Calculated properties

Q: What does PBEsol give for a lithium atom occupying a copper lattice site (Li_Cu) in intermetallic Sr2Pt4CuAl3 (P-4m2) (1 in 4)?
A: The average DOS within approximately ±0.4 eV of the Fermi level is 0.447 states/eV per atom.

Task: estimate the rMS-RPBEl result for a neutral Cd-on-Mg antisite (next to 1 S and 3 Te) in Mg2Cd3S4Te (R3m) (40-atom cell).
Answer: theoretical width of the largest electronic gap close to E_F 0.659 eV and theoretical E_LUMO − E_HOMO 0.659 eV